Simulation summary

Compound  Case  Theory  Remark  Reaction energy without zero-point or thermal corrections [eV]  ΔG at 200 °C with each gas at 1 bar [eV]  ΔG at 300 °C with each gas at 1 bar [eV]  ΔG at 400 °C with each gas at 1 bar [eV]
reaction Ru(C2H5)Cp(CO)2(g) + (CH3)3CNH2(g) → Ru(s) + 5 C2H4(g) + HCN(g) + 2 CO(g)  -  r2SCAN+rVV10//rev-vdW-DF2  this method missed its lab check, putting depositions too far uphill  7.34  2.26  1.31  0.38
the reaction Al(CH3)3(g) + RuO4(g) + 9/2 H2(g) → RuAl(s) + C2H6(g) + CH4(g) + 4 H2O(g)  -  optB88-vdW//rev-vdW-DF2  this method missed its lab check, putting depositions too far uphill  -8.50  -7.33  -7.27  -7.19
reaction 7 AlH3(N(CH3)3)(g) + TiCl4(g) → Al3Ti(s) + 4 AlH2Cl(g) + 7 N(CH3)3(g) + 13/2 H2(g)  -  rev-vdW-DF2  this method missed its lab check, putting depositions too far uphill  2.60  -3.93  -5.16  -6.40
reaction 3 MoO2F2(g) + 4 CO(g) → Mo(s) + 2 MoOF3(g) + 4 CO2(g)  -  RPBE//rev-vdW-DF2  this method missed its lab check, putting depositions too far uphill  -1.15  -0.09  0.07  0.23
reaction Ru(tmm)(CO)3(g) + SiH3N(CH3)2(g) → RuSi(s) + CH3NCH2(g) + 4/3 CH3CCH(g) + 3 CO(g) + 7/3 H2(g)  tmm: trimethylenemethane  optB88-vdW//rev-vdW-DF2  this method missed its lab check, putting depositions too far uphill  4.64  0.24  -0.56  -1.35
reaction Ir(acac)(CO)2(g) + 3 O3(g) → Ir(s) + 7 CO(g) + 7/2 H2(g) + 3 O2(g)  acac: acetylacetonate  rev-vdW-DF2  this method missed its lab check, putting depositions too far uphill  -1.69  -9.27  -10.63  -11.98
reaction MoCl4(g) + 12 SiHCl3(g) → MoSi2(s) + 10 SiCl4(g) + 6 H2(g)  -  RPBE//rev-vdW-DF2  this method missed its lab check, putting depositions too far uphill  -2.52  -3.10  -3.18  -3.26
reaction 4 Al3Ti(s) + TiCpCl3(g) → AlCl3(s) + 5 TiC(s) + 11 Al(s) + 5/2 H2(g)  -  optB88-vdW//rev-vdW-DF2  this method missed its lab check, putting depositions too far uphill  -3.68  -4.91  -5.03  -5.16
reaction Rh(MeCp)(chd)(g) + 6 N2H4(g) → Rh(s) + 12 HCN(g) + 27/2 H2(g)  chd: 1,3-cyclohexadiene  rev-vdW-DF2  this method missed its lab check, putting depositions too far uphill  14.07  -2.17  -4.78  -7.42
the reaction Co(Me-amd)2(g) → Co(s) + 2 CH3CN(g) + 2 HCN(g) + H2(g) + 2 CH4(g)  Me-amd: N,N'-dimethylacetamidinate  r2SCAN+rVV10//rev-vdW-DF2  this method missed its lab check, putting depositions too far uphill  3.00  -1.68  -2.52  -3.35
reaction TiI4(g) + 4 SiH2I2(g) → TiSi2(s) + 2 SiI2(g) + 8 HI(g)  -  r2SCAN+rVV10//rev-vdW-DF2  this method missed its lab check, putting depositions too far uphill  8.72  5.24  4.60  3.96
reaction Co(EtCp)2(g) + 3 AlH(CH3)2(g) → CoAl(s) + 2 Al(CH3)3(g) + 7/2 CH2CHCCH(g) + 7/2 H2(g)  -  r2SCAN+rVV10//rev-vdW-DF2  this method missed its lab check, putting depositions too far uphill  7.81  3.45  2.68  1.90